Task: estimate the DD-PBE0 on HSE06 geometries result for a Mg–C defect pair (Mg_{Si}–Cᵢ) in 4H-SiC (4H polytype, charge -1, spin 1/2, on the quasi-cubic site of Si, about Cs symmetry, nucleus: Si with 4 C at 1.82 to 1.91 Å, 3.28 Å from the atom with the most spin, mean of 2 alike) (remark: rough, as it's sensitive to the k-mesh; the isotropic part lacks core polarization).
Answer: A_iso(²⁹Si) -11.8 MHz and anisotropic ²⁹Si hyperfine constant b (A∥ = a + 2b) -0.16 MHz

Q: What does HSE06 give for Sn on Ge's site next to a vacancy of Si in zinc-blende SiGe (F-43m) (an ordered alloy, charge 0, spin 1, about C3v symmetry, nucleus: Si with 4 Ge at 2.40 Å, 5.99 Å from the atom with the most spin, mean of 6 alike) (remark: the ground state is unsure; probably depends on the cell's size; the isotropic part lacks core polarization)?
A: The A_iso(²⁹Si) is -1.34 MHz and the anisotropic ²⁹Si hyperfine constant b (A∥ = a + 2b) is -0.78 MHz.